Task: estimate the PET-OMat-S (machine-learned potential) result for Sr3GeH2 (Cmcm).
Answer: VRH shear modulus G 18.68 GPa, Young's modulus E in the Hill approximation 45.79 GPa, Voigt-Reuss-Hill Poisson ratio ν_VRH 0.226, longitudinal wave velocity of the polycrystalline aggregate 3.819 km/s, polycrystalline transverse sound velocity 2.273 km/s and Debye temperature ΘD from the average sound velocity 253.4 K